{"compound": "Ta₂O₅", "space_group": "C2/m, monoclinic", "system": "(100) biaxial strain, ε = -1%", "method": "r2SCAN meta-GGA", "longest Ta bond length in the first coordination shell [Å]": 2.095, "strain perpendicular to the (100) plane [%]": 0.540}
{"compound": "InTaO₄", "space_group": "Cmmm, orthorhombic", "system": "uniaxially strained by -1% along [100]", "method": "r2SCAN meta-GGA", "longest Ta bond length in the first coordination shell [Å]": 2.026, "⟨ε_⊥⟩ [%]": 0.172}